* InS₂Sb₃Te₄ in P1, sheet, 2-layer-thick film: HSE06+D3(BJ) E_vac − E_CBM 4.85 eV